1. intermetallic Y2PtGa2(010) (C2/m), 6.4 Å slab: r²SCAN electron work function 3.83 eV